Simulation summary

crystal  method  remark  segregation energy from the same defect in bulk NiAl (negative if bound) [eV]
diffusion of the interstitial C along the Σ5 (310)[001] symmetric tilt grain boundary in CsCl-type NiAl  r2SCAN  not checked against measurements  -2.00